Computed values

formula; space group; theory; remark; ω_max(Γ) [cm-1]
Sc5In3N8; Immm; PET-OMAD-S (machine-learned potential); without LO-TO splitting; 600